compound & method & remark & diffusion barrier of the Si_RhV_Rh pair along [1$\bar{1}$0] [eV] & diffusion barrier of the Si_RhV_Rh pair along [11$\bar{4}$] [eV] & diffusion barrier of the Si interstitial or interstitialcy along [1$\bar{1}$0] [eV] & diffusion barrier of the Si interstitial or interstitialcy along [11$\bar{4}$] [eV] \\
\hline
Si diffusion in the Σ9 symmetric tilt grain boundary of fcc Rh with (221) boundary plane and [1$\bar{1}$0] tilt axis & r2SCAN meta-GGA & this method missed its lab check & 0.72 & 1.42 & 0.84 & 2.78 \\